r2SCAN meta-GGA gives an Ta atom inserted into amorphous W2N (relaxation started from the biggest holes in the network, averaged over sites) (remark: not checked against measurements; a learned potential made the glass; the glass settled further at some sites) a dissolution energy relative to bulk Ta of -0.54 eV.
scalar-relativistic r²SCAN predicts that an isolated neutral Mg–Cs atom pair (lowest electronic state found, interaction energy divided by the bare nuclear Coulomb repulsion) (remark: not checked against measurements) has a screening function at r = 1.1 Å of 0.0102, a screening function at r = 1.2 Å of 0.00811, a screening function at r = 1.3 Å of 0.00646, a screening function at r = 1.4 Å of 0.00514, a screening function at r = 1.5 Å of 0.00406 and a screening function at r = 1.6 Å of 0.00320.
harmonic transition-state theory on rev-vdW-DF2 predicts that CH3CO* dissociation into CH3* and CO* on Ru(10-15) (remark: this method missed its lab check on barriers) has a log10(k_f/s⁻¹) at 200 °C of 6.5, a log10(k_f/s⁻¹) at 300 °C of 7.8, a log10(k_f/s⁻¹) at 400 °C of 8.8 and a common logarithm of the rate constant of the back reaction in s⁻¹ per site, at 300 °C and unit coverages of 0.5.
harmonic transition-state theory on rev-vdW-DF2 gives the reaction SiFI3(a) → SiI3(a) + F(a) on PtSi(011), Si termination, b < a < c axis convention (remark: this method missed its lab check on barriers; the path may rise further; only an estimate, as no saddle converged; further bonds break past the saddle) a log10 of the probability of reaction per surface impingement from the gas at 300 °C of -0.7.
r2SCAN meta-GGA predicts that an O atom (bonded to 1 In and 2 Ga; 2.81 Å from the defect) at interstitial H (charge +1; as a hydroxyl; nearest metals Zn at 2.6 Å, In at 2.6 Å, In at 2.7 Å, Ga at 3.3 Å and Ga at 3.6 Å) in amorphous InGaZnO4 of low density (4.75 g/cm³) (remark: such values missed their lab check; a learned potential made the glass; includes a lasting rearrangement of the glass) has a ¹⁷O quadrupole coupling C_Q (eQV_zz/h) of 4.91 MHz and an asymmetry parameter η of the electric field gradient tensor of 0.50.
PBEsol + Boltzmann transport with a constant mean free path predicts that Y2BiO2 in I4/mmm (r2SCAN structure) (remark: the same calculation in r2SCAN missed its lab check; may not be converged; so anisotropic that a polycrystal's value can lie far from the mean; numerically unsure, as it hardly conducts in one direction) has a 1/(e·abs(mean R_H)) at 295 K of 1.80 ×10²² cm⁻³.
HSE06//r²SCAN+rVV10 predicts that initially bare (110)-oriented rutile TiO2 after a surface uptake of 0.9 × 10¹⁴ HBr/cm² (in-plane supercell area: 1.15 nm2) (remark: sensitive to the slab's thickness) has a valence band maximum of the slab's upper half relative to vacuum of -8.22 eV and a LUMO level of the upper half of the slab relative to vacuum of -4.96 eV.
r²SCAN+rVV10 gives the polar Pca2₁ phase of ZrO2 with 6.25 cat.% Sc and compensating vacancies on 1.56% of O sites ((111) film with ε_xx = ε_yy = -1% in the film plane, one Zr30Sc2O63 SQS supercell, all polar units switched together via the tetragonal phase) (remark: this method missed its lab check; probably an upper bound; real films switch at far lower fields) an intrinsic coercive field for forward switching, from the steepest slope of the energy path of 8.5 MV/cm and an ideal coercive field from the steepest point of the switching energy profile, backward of 7.3 MV/cm.